* Ru2Cu7Al3 [I-4m2, tetragonal], +1% (001) biaxial strain: BEEF-vdW density of electronic states g(E) within roughly 0.4 eV on either side of the Fermi level 0.446 states/eV per atom, spin polarization around the Fermi energy -5.25 %, maximum local spin moment 0.315 μB
* MoWIr6Ge8 [R3, rhombohedral], P = 12 GPa: r2SCAN density of electronic states g(E) within roughly 0.4 eV on either side of the Fermi level 0.464 states/eV per atom
* Hf3TaS2Te5Se [Pm, monoclinic], (010) in-plane biaxial strain of +3%, no out-of-plane cell relaxation: LDA density of electronic states g(E) within roughly 0.4 eV on either side of the Fermi level 0.420 states/eV per atom
* VCo3 [P63/mmc, hexagonal], -1% (10-10) biaxial strain: r2SCAN density of electronic states g(E) within roughly 0.4 eV on either side of the Fermi level 0.799 states/eV per atom, strain-induced change in total energy 3.813 meV per atom, half-trace of the in-plane stress tensor (compression negative) -5.974 GPa
* Co2Pt2Ni3Al7 [P4/mmm, tetragonal], +2% (001) biaxial strain: PBEsol density of electronic states g(E) within roughly 0.4 eV on either side of the Fermi level 0.465 states/eV per atom, spin polarization around the Fermi energy 4.69 %, maximum local spin moment 0.385 μB, half-trace of the in-plane stress tensor (compression negative) 1.483 GPa
* V12Cu3Ni [I4/mmm, tetragonal]: LDA density of electronic states g(E) within roughly 0.4 eV on either side of the Fermi level 1.092 states/eV per atom
* CrPt6Au [P4/mmm, tetragonal], FM ordering: r2SCAN density of electronic states g(E) within roughly 0.4 eV on either side of the Fermi level 1.067 states/eV per atom, spin polarization around the Fermi energy 26.94 %, maximum local spin moment 2.993 μB
* PbSi5Se8 [C2/m, monoclinic]: rVV10 density of electronic states g(E) within roughly 0.4 eV on either side of the Fermi level 0.328 states/eV per atom
* Ti3C [Pnma, orthorhombic]: HISS density of electronic states g(E) within roughly 0.4 eV on either side of the Fermi level 0.240 states/eV per atom
* Mo4CoNi3Si4 [Pm, monoclinic]: PBEsol density of electronic states g(E) within roughly 0.4 eV on either side of the Fermi level 0.766 states/eV per atom
* HfTi3Al8 [Cm]: PBEsol density of electronic states g(E) within roughly 0.4 eV on either side of the Fermi level 0.456 states/eV per atom
* Ti2CoRuGe2 [Pmc21, orthorhombic]: r2SCAN density of electronic states g(E) within roughly 0.4 eV on either side of the Fermi level 0.647 states/eV per atom, Hill-averaged shear modulus GH 71.52 GPa, Young's modulus E in the Hill approximation 188.8 GPa, ν_VRH 0.320, isotropic aggregate VP 5.920 km s⁻¹, transverse elastic wave velocity in the polycrystal 3.046 km s⁻¹
* μ-Mo6Co7: r2SCAN density of electronic states g(E) within roughly 0.4 eV on either side of the Fermi level 1.081 states/eV per atom, spin polarization around the Fermi energy -21.47 %, maximum local spin moment 1.843 μB
* W3GaC2 [P63/mmc, hexagonal], -0.8% (0001) biaxial strain: r2SCAN density of electronic states g(E) within roughly 0.4 eV on either side of the Fermi level 0.593 states/eV per atom, strain-induced change in total energy 2.323 meV per atom, half-trace of the in-plane stress tensor (compression negative) -3.512 GPa
* MnAl [P4/mmm, tetragonal], parallel (FM) spin order: r2SCAN density of electronic states g(E) within roughly 0.4 eV on either side of the Fermi level 0.521 states/eV per atom, spin polarization around the Fermi energy -42.30 %, maximum local spin moment 2.791 μB [experimental value: MnAl (τ, P4/mmm): ordered moment 1.94 μB (for Mn)]
* Cu2HgSnS4 [Aem2, orthorhombic]: r2SCAN density of electronic states g(E) within roughly 0.4 eV on either side of the Fermi level 0.188 states/eV per atom, energy difference ΔE with respect to the I-42m ordered configuration 67.79 meV per atom
* Sc2NiPd [P4/mmm]: mTASK density of electronic states g(E) within roughly 0.4 eV on either side of the Fermi level 0.568 states/eV per atom
* W3InO9 [P6mm, hexagonal]: optB88-vdW density of electronic states g(E) within roughly 0.4 eV on either side of the Fermi level 0.186 states/eV per atom
* Cr3S4 [R-3], at 2 GPa: r2SCAN density of electronic states g(E) within roughly 0.4 eV on either side of the Fermi level 0.618 states/eV per atom
* IrRh3Pt12 [Imm2]: r2SCAN density of electronic states g(E) within roughly 0.4 eV on either side of the Fermi level 1.533 states/eV per atom
* UMn4Al8 [I4/mmm, tetragonal]: PBEsol (remark: doubtful) density of electronic states g(E) within roughly 0.4 eV on either side of the Fermi level 1.021 states/eV per atom, spin polarization around the Fermi energy -27.63 %, maximum local spin moment 1.947 μB
* Mn2Li5Ga [Pbam, orthorhombic], constrained to the Mn2Ag5Ga lattice: PBEsol density of electronic states g(E) within roughly 0.4 eV on either side of the Fermi level 0.641 states/eV per atom, maximum local spin moment 3.740 μB
* Ag2Cu4Pd3Sn3 [P3m1, trigonal], constrained to the Ag2Cu4Ni3Sn3 lattice: r2SCAN density of electronic states g(E) within roughly 0.4 eV on either side of the Fermi level 0.273 states/eV per atom
* PdNi4Cu4In3 [P3m1, trigonal], P = 3 GPa: HSE06 density of electronic states g(E) within roughly 0.4 eV on either side of the Fermi level 0.336 states/eV per atom